First-principles data

Crystal	Space group	Case	Theory	Remark	ΔBE(O 1s) vs. defect-free bulk [eV]
rhombohedral LAO	R$\bar{3}$c, No. 167	F–Mg complex (FO–MgAl), charge 0, atom: O with 1 Al at 1.85 Å, 1 Mg at 1.99 Å and 4 La at 2.46 to 2.91 Å, 2.0 Å from the defect	PBEsol ΔSCF on r²SCAN geometries	such values missed their lab check	-0.33